{"compound": "Y5ZrIr6", "space_group": "Cmmm", "method": "DFT-r2SCAN", "reflection dip wavelength λ_dip [nm]": 420, "dip reflectance [%]": 33}
{"compound": "Zr4As3P", "space_group": "#164", "method": "DFT-r2SCAN", "hyperbolic bandwidth [eV]": 0.00, "average interband ε₂ between 800 and 2500 nm": 34}
{"compound": "copper(I) perrhenate (CuReO4)", "space_group": "#110", "method": "DFT-r2SCAN", "Re–O nearest-neighbor distance [Å]": 1.74, "Cu–O nearest-neighbor distance [Å]": 1.90}
{"compound": "Ca2Pd3Si2", "space_group": "#12", "method": "DFT-r2SCAN", "shear elastic modulus [GPa]": 37.2, "Young's modulus [GPa]": 95.7, "lateral contraction ratio ν": 0.28, "density [g/cm3]": 5.67, "bulk modulus [GPa]": 73.2, "Ranganathan–Ostoja-Starzewski anisotropy index": 0.64}
{"compound": "PbAlO(BO3)", "space_group": "#60", "method": "DFT-r2SCAN", "effective mass of electrons [m0]": 0.69}
{"compound": "RbTl2ZnBr5", "space_group": "#140", "method": "r2SCAN+rVV10", "valence-band separation Ev1 − Ev2 [eV]": 0.00}
{"compound": "RaMgF4", "space_group": "Cmc21", "method": "r2SCAN shifted to the HSE06 gap", "refractive index at 589 nm for light polarized along a": 1.52, "refractive index for 589 nm light polarised parallel to the b-axis": 1.51, "RI at 589 nm (along c)": 1.52}
{"compound": "La8CoNi2", "space_group": "#12", "method": "DFT-r2SCAN", "La–Co nearest-neighbor distance [Å]": 2.61, "La–Ni nearest-neighbor distance [Å]": 2.83}